DFT results

With r2SCAN ΔSCF on r2SCAN+rVV10 geometries, we obtain for a C atom (in C2H5Zn; bonded to 3 H and C) of the adsorbed product of the step Ge-H* + ZnEt2 → Ge-ZnEt* + C2H6 on Ge(100)-(2×1), with one H on each dimer atom (coverage 0.78 per nm²) (remark: its lab check passed, but had no case like this; the product may have lower forms) a C 1s BE (vs. E_vac of the adsorbate-free surface, one-point calibration to experiment) of 289.24 eV.
With transition-state theory on PBEsol with r2SCAN+rVV10's prefactor, we obtain for a single Sn adatom at a type-A step edge (square microfacet) of Cu(111) (remark: the same calculation in r2SCAN+rVV10 missed its lab check on barriers) a rate constant k(25 °C) per path for descent of the step by hopping of 1600 s⁻¹, a rate constant k(100 °C) per path for descent of the step by hopping of 98000 s⁻¹, a rate constant k(250 °C) per path for descent of the step by hopping of 1e+07 s⁻¹ and a rate constant k(400 °C) per path for descent of the step by hopping of 1.4e+08 s⁻¹.
With PBEsol ΔSCF on r2SCAN+rVV10 geometries, we obtain for a surface N atom (bonded to 2 Ta, and to P of the adsorbate; 0.9 Å above the adsorbate-free surface's top heavy atom) beside reacted PCl3 (split into P (on N and Ta) and 3 × Cl (on Ta)) on distorted form of the adsorbate-free c-TaN(100) surface (0.65 nm⁻² coverage) (remark: its lab check passed, but had no case like this; the thin slab distorts; the surface is metastable, as it has a lower form; the slab is probably too thin, so it may be 0.4 eV off; other products may be lower) an E_B(N 1s) (E_F = 0, calibrated to one experimental line) of 397.07 eV and a ΔBE(N 1s) vs. the substrate peak of -1.56 eV.
With HSE06 on r2SCAN geometries, we obtain for an O atom (bonded to 3 In and 1 Ga; 2.72 Å from the defect) at interstitial H (charge -1; as H on metal; nearest metals Ga at 1.6 Å, In at 2.1 Å, Ga at 3.0 Å, Ga at 3.1 Å and Ga at 3.4 Å) in a-In-Ga-O (cation ratio In:Ga = 2:1) (remark: such values missed their lab check; a learned potential made the glass; usually not the lowest form at this charge; the sign means little, as η is near 1) a ¹⁷O C_Q of 1.96 MHz.